NiFeO(PO4) (C2/c, monoclinic), transition: Néel | PBE force theorem, mean field | mean-field Néel temperature by the force theorem 770 K